Task: estimate the r2SCAN+rVV10//rev-vdW-DF2 result for CH3CHC adspecies on the Al termination of CuAl2(001) (theta phase) (remark: the same calculation in rev-vdW-DF2 missed its lab check).
Answer: formation energy (against CH4(g) and H2(g)) 3.02 eV

Q: What does rev-vdW-DF2//r2SCAN+rVV10 give for the reaction Al(CH3)3(g) → Al(CH3)2* + CH3* (dissociative adsorption; Al(CH3)2 goes to the C atom and CH3 to the Si atom) at an atom of a step's edge and a top atom bonded to it (bare Si and bare C) on otherwise hydrogen-covered (000-1) face of 4H-SiC with bilayer steps (2.62 nm² slab cell) (remark: not checked against measurements)?
A: The adsorption energy before reaction (negative if bound) is -1.54 eV and the reaction energy (from the separated reactants to the product) is -3.08 eV.

Q: What does rev-vdW-DF2 give for a SiBrCl2 surface species on tetragonal MoSi2(110) with Mo and Si in the outermost layer?
A: The shortest bond from adsorbate Cl to surface Mo is 2.64 Å, the shortest bond from adsorbate Si to surface Mo is 2.49 Å, the shortest bond from adsorbate Si to surface Si is 2.74 Å, the shortest bond from adsorbate Br to surface Mo is 2.76 Å, the longest Cl-Si bond length within the adsorbate is 2.34 Å and the Si-Br bond length within the adsorbate is 2.59 Å.

Q: What does HSE06 (relaxed in HSE06) + transition-state theory with r2SCAN prefactors give for O-site vacancy in the amorphous phase of InGaZnO4 (S2 (168-atom structural model)) (remark: a learned potential made the glass; not checked against measurements)?
A: The activation energy of the defect's diffusivity (charge +2, 100 to 400 °C) is 1.19 eV and the log10 of the diffusivity's Arrhenius prefactor in cm²/s (charge +2, 100 to 400 °C) is -1.9.

Task: estimate the transition-state theory on HSE06-D3(BJ)//r2SCAN+rVV10 result for the reaction C2H5O* + H2O → EtOH + OH* at a full inhibitor layer of ethanol (bound by EtOH + OH* → C2H5O* + H2O; 3.4 per nm²) on a-SiO2 slab with 4.1 surface OH per nm² (10 Pa gas pressure, 1.45 nm² cell) (remark: r2SCAN+rVV10 missed its lab check on layers' densities and losses; one patch of a glass that a learned potential made; the slab has a lower form).
Answer: Arrhenius activation energy of desorption of the gaseous product (250 °C) 0.47 eV and log10 of the rate constant of desorption of the gaseous product in s⁻¹ (250 °C) 11.7

Task: estimate the HSE06 on r2SCAN geometries result for Si substituting for Ga at the As core of a 30° Shockley partial in AsGa [F-43m] (Burgers vector 1/6⟨112⟩, line along ⟨110⟩, glide plane (111), core structure: glide set, with its core atoms paired along the line, one defect per 16.0 Å of line) (remark: not checked against measurements; includes the potential of a charged line, which depends on the cell).
Answer: transition level above the bulk valence band (+1/-1, at the core) 0.69 eV

Task: estimate the LAK on r2SCAN geometries result for an O atom (bonded to 4 In; 3.04 Å from the defect) at an O vacancy (charge +2; the missing O was bonded to 3 In and 2 Zn; nearest metals In at 2.0 Å, In at 2.4 Å, Zn at 2.5 Å, Zn at 2.7 Å and In at 2.7 Å) in amorphous InZnO_x (In/Zn = 1/1) (remark: such values missed their lab check; a learned potential made the glass).
Answer: quadrupole coupling C_Q of ¹⁷O 1.63 MHz

Q: What does RPBE ΔSCF on r2SCAN+rVV10 geometries give for a surface Ir atom (bonded to H and 9 Ir; 1.2 Å below the adsorbate-free surface's top heavy atom) beside the adsorbed product of the step Pt(MeCp)Me3 → C9H15Pt* + H* (Pt(MeCp)Me3 dissociates at a C-H bond of the ring's methyl) on 0.25 ML O(fcc)/Ir(111)-(2×2) (adsorption density 0.98 nm⁻²) (remark: its lab check passed, but had no case like this; the product may have lower forms)?
A: The core-level Ir 4f7/2 binding energy (from the Fermi level, calibrated to one measured line) is 60.44 eV and the core-level Ir 4f7/2 binding-energy shift (relative to the substrate's own line) is -0.37 eV.

Q: What does r2SCAN+rVV10 give for the ligand transfer F* + AlCl(CH3)2 → CH3* + AlFCl(CH3), which hands CH3 to the added Hf atom (originally bonded to 6 F) on HfF4(100) with one added HfF4 unit (1.52 nm² cell)?
A: The length of the new C-Hf bond in the product is 2.16 Å.

Q: What does optB86b-vdW on r2SCAN geometries give for Ru migration by the interstitial mechanism in Ti2AlC [P63/mmc] (remark: not checked against measurements)?
A: The migration barrier (within the (001) plane) is 0.55 eV, the upper bound on the migration barrier (in all three dimensions) is 7.19 eV and the solution energy at the highest saddle (against bulk Ru) is 1.16 eV.

Task: estimate the CCSD(T)//ωB97X-D3(BJ) result for the gas-phase EI fragmentation SbO2(OH) + e⁻ → [SbO(OH)]⁺ + O + 2e⁻ (remark: not checked against measurements).
Answer: thermochemical threshold energy at 0 K 12.23 eV

Task: estimate the CCSD(T)//PBE0-D3(BJ) result for the gas-phase reaction AlH3 + HF → AlH2F + H2 (remark: not checked against measurements; the reactants first form a complex; the barrier from the reactants' complex may be much higher).
Answer: activation enthalpy at 298 K (one step, from separated reactants) -30.3 kJ/mol